| Crystal | Symmetry | Functional | Remark | Result | experiment |
|---|---|---|---|---|---|
| HfO₂ | C2/m | G0W0 with the Bethe-Salpeter equation (from r²SCAN) | - | calculated optical gap by G0W0 and the Bethe-Salpeter equation 5.85 eV; energy of the lowest direct exciton by G0W0 and the Bethe-Salpeter equation 5.85 eV; calculated binding energy of the exciton that the optical gap counts 0.63 eV | HfO2 (phase not stated): band gap 5.9 eV |
| (As₂)(S₆)₂(As₄O₆)₂ | R3̄m | G0W0 with the Bethe-Salpeter equation (from r²SCAN) | - | calculated optical gap by G0W0 and the Bethe-Salpeter equation 2.51 eV; energy of the lowest direct exciton by G0W0 and the Bethe-Salpeter equation 2.51 eV; calculated binding energy of the exciton that the optical gap counts 1.73 eV | - |
| RbAu | Pm-3m | G0W0 with the Wannier-Mott model (from r²SCAN) | estimated for the indirect exciton, with the direct one at 3.05 eV, and with the binding by the Wannier-Mott model | calculated optical gap by G0W0 and the Bethe-Salpeter equation 1.51 eV | - |
| SbAs₉Cl₂₆ | P1 | G0W0 with the Bethe-Salpeter equation (from r²SCAN) | - | calculated optical gap by G0W0 and the Bethe-Salpeter equation 2.32 eV; energy of the lowest direct exciton by G0W0 and the Bethe-Salpeter equation 2.32 eV; calculated binding energy of the exciton that the optical gap counts 0.81 eV | - |